At the r2SCAN level, AuBaP [P63/mmc] shows a width of the middle 80% of the filled Au d states of 2.49 eV.